3R-AgScO2, temperature: 300, mass of: Ag, mass: 63.5
functional: Boltzmann equation in r²SCAN, with Ag's mass set to 63.5
orientation-averaged phonon thermal conductivity at room temperature from the Boltzmann transport equation using r²SCAN and a modified mass for one element: 24.86 W m⁻¹ K⁻¹
largest principal value of the r2SCAN BTE lattice thermal conductivity tensor at room temperature with the mass of one element artificially altered: 32.06 W m⁻¹ K⁻¹
r2SCAN BTE phonon thermal conductivity κph in the direction of poorest heat conduction at room temperature, with one element assigned a different mass: 21.25 W m⁻¹ K⁻¹
lattice thermal conductivity anisotropy κ_max/κ_min at room temperature with one element's mass changed (BTE, r2SCAN): 1.51
mean phonon thermal conductivity of the isotopically pure crystal at room temperature from the Boltzmann transport equation in r2SCAN, with the mass of one element altered: 24.94 W m⁻¹ K⁻¹
average frequency-normalised phonon broadening at room temperature from Boltzmann transport in r2SCAN with a modified mass for one element: 3.34 %

LiCuGa2Te4 (I-4), temperature: 300, mass of: Li, mass: 107.9
functional: Boltzmann equation in r²SCAN, with Li's mass set to 107.9
orientation-averaged phonon thermal conductivity at room temperature from the Boltzmann transport equation using r²SCAN and a modified mass for one element: 4.40 W m⁻¹ K⁻¹
largest principal value of the r2SCAN BTE lattice thermal conductivity tensor at room temperature with the mass of one element artificially altered: 4.55 W m⁻¹ K⁻¹
r2SCAN BTE phonon thermal conductivity κph in the direction of poorest heat conduction at room temperature, with one element assigned a different mass: 4.32 W m⁻¹ K⁻¹
lattice thermal conductivity anisotropy κ_max/κ_min at room temperature with one element's mass changed (BTE, r2SCAN): 1.05
mean phonon thermal conductivity of the isotopically pure crystal at room temperature from the Boltzmann transport equation in r2SCAN, with the mass of one element altered: 4.50 W m⁻¹ K⁻¹
average frequency-normalised phonon broadening at room temperature from Boltzmann transport in r2SCAN with a modified mass for one element: 1.74 %

SrSc2O4 (strontium scandate) (Cmcm), temperature: 300, mass of: Sc, mass: 175.0
functional: Boltzmann equation in r²SCAN, with Sc's mass set to 175
orientation-averaged phonon thermal conductivity at room temperature from the Boltzmann transport equation using r²SCAN and a modified mass for one element: 7.80 W m⁻¹ K⁻¹
largest principal value of the r2SCAN BTE lattice thermal conductivity tensor at room temperature with the mass of one element artificially altered: 10.24 W m⁻¹ K⁻¹
r2SCAN BTE phonon thermal conductivity κph in the direction of poorest heat conduction at room temperature, with one element assigned a different mass: 6.37 W m⁻¹ K⁻¹
lattice thermal conductivity anisotropy κ_max/κ_min at room temperature with one element's mass changed (BTE, r2SCAN): 1.61
mean phonon thermal conductivity of the isotopically pure crystal at room temperature from the Boltzmann transport equation in r2SCAN, with the mass of one element altered: 7.81 W m⁻¹ K⁻¹
average frequency-normalised phonon broadening at room temperature from Boltzmann transport in r2SCAN with a modified mass for one element: 2.15 %

chalcopyrite copper aluminum disulfide, temperature: 300, mass of: S, mass: 5.8
functional: Boltzmann equation in r²SCAN, with S's mass set to 5.8
orientation-averaged phonon thermal conductivity at room temperature from the Boltzmann transport equation using r²SCAN and a modified mass for one element: 10.90 W m⁻¹ K⁻¹
largest principal value of the r2SCAN BTE lattice thermal conductivity tensor at room temperature with the mass of one element artificially altered: 11.30 W m⁻¹ K⁻¹
r2SCAN BTE phonon thermal conductivity κph in the direction of poorest heat conduction at room temperature, with one element assigned a different mass: 10.70 W m⁻¹ K⁻¹
lattice thermal conductivity anisotropy κ_max/κ_min at room temperature with one element's mass changed (BTE, r2SCAN): 1.06
mean phonon thermal conductivity of the isotopically pure crystal at room temperature from the Boltzmann transport equation in r2SCAN, with the mass of one element altered: 11.00 W m⁻¹ K⁻¹
average frequency-normalised phonon broadening at room temperature from Boltzmann transport in r2SCAN with a modified mass for one element: 1.29 %

spinel zinc indate (Fd-3m), temperature: 300, mass of: Zn, mass: 107.7
functional: Boltzmann equation in r²SCAN, with Zn's mass set to 107.7
orientation-averaged phonon thermal conductivity at room temperature from the Boltzmann transport equation using r²SCAN and a modified mass for one element: 15.86 W m⁻¹ K⁻¹
largest principal value of the r2SCAN BTE lattice thermal conductivity tensor at room temperature with the mass of one element artificially altered: 15.86 W m⁻¹ K⁻¹
r2SCAN BTE phonon thermal conductivity κph in the direction of poorest heat conduction at room temperature, with one element assigned a different mass: 15.86 W m⁻¹ K⁻¹
lattice thermal conductivity anisotropy κ_max/κ_min at room temperature with one element's mass changed (BTE, r2SCAN): 1.00
mean phonon thermal conductivity of the isotopically pure crystal at room temperature from the Boltzmann transport equation in r2SCAN, with the mass of one element altered: 16.07 W m⁻¹ K⁻¹
average frequency-normalised phonon broadening at room temperature from Boltzmann transport in r2SCAN with a modified mass for one element: 1.57 %

BaLu2O4 (barium lutetium oxide) (Pnma), temperature: 300, grain: 20, mass of: O, mass: 60.0
functional: Boltzmann equation in r²SCAN, with O's mass set to 60
orientation-averaged phonon thermal conductivity at room temperature from the Boltzmann transport equation using r²SCAN and a modified mass for one element: 4.18 W m⁻¹ K⁻¹
largest principal value of the r2SCAN BTE lattice thermal conductivity tensor at room temperature with the mass of one element artificially altered: 6.56 W m⁻¹ K⁻¹
r2SCAN BTE phonon thermal conductivity κph in the direction of poorest heat conduction at room temperature, with one element assigned a different mass: 2.83 W m⁻¹ K⁻¹
lattice thermal conductivity anisotropy κ_max/κ_min at room temperature with one element's mass changed (BTE, r2SCAN): 2.32
mean phonon thermal conductivity of the isotopically pure crystal at room temperature from the Boltzmann transport equation in r2SCAN, with the mass of one element altered: 4.20 W m⁻¹ K⁻¹
average frequency-normalised phonon broadening at room temperature from Boltzmann transport in r2SCAN with a modified mass for one element: 1.58 %

Li4GeO4 (lithium orthogermanate) (Cmcm), temperature: 300, mass of: Li, mass: 23.0
functional: Boltzmann equation in r²SCAN, with Li's mass set to 23
orientation-averaged phonon thermal conductivity at room temperature from the Boltzmann transport equation using r²SCAN and a modified mass for one element: 7.25 W m⁻¹ K⁻¹
largest principal value of the r2SCAN BTE lattice thermal conductivity tensor at room temperature with the mass of one element artificially altered: 8.55 W m⁻¹ K⁻¹
r2SCAN BTE phonon thermal conductivity κph in the direction of poorest heat conduction at room temperature, with one element assigned a different mass: 6.40 W m⁻¹ K⁻¹
lattice thermal conductivity anisotropy κ_max/κ_min at room temperature with one element's mass changed (BTE, r2SCAN): 1.33
mean phonon thermal conductivity of the isotopically pure crystal at room temperature from the Boltzmann transport equation in r2SCAN, with the mass of one element altered: 7.38 W m⁻¹ K⁻¹
average frequency-normalised phonon broadening at room temperature from Boltzmann transport in r2SCAN with a modified mass for one element: 2.70 %

As1 Be2 Ge2 P3 (C2), temperature: 300, mass of: As, mass: 31.0
functional: Boltzmann equation in r²SCAN, with As's mass set to 31
orientation-averaged phonon thermal conductivity at room temperature from the Boltzmann transport equation using r²SCAN and a modified mass for one element: 56.77 W m⁻¹ K⁻¹
largest principal value of the r2SCAN BTE lattice thermal conductivity tensor at room temperature with the mass of one element artificially altered: 59.55 W m⁻¹ K⁻¹
r2SCAN BTE phonon thermal conductivity κph in the direction of poorest heat conduction at room temperature, with one element assigned a different mass: 54.02 W m⁻¹ K⁻¹
lattice thermal conductivity anisotropy κ_max/κ_min at room temperature with one element's mass changed (BTE, r2SCAN): 1.10
mean phonon thermal conductivity of the isotopically pure crystal at room temperature from the Boltzmann transport equation in r2SCAN, with the mass of one element altered: 68.44 W m⁻¹ K⁻¹
average frequency-normalised phonon broadening at room temperature from Boltzmann transport in r2SCAN with a modified mass for one element: 0.22 %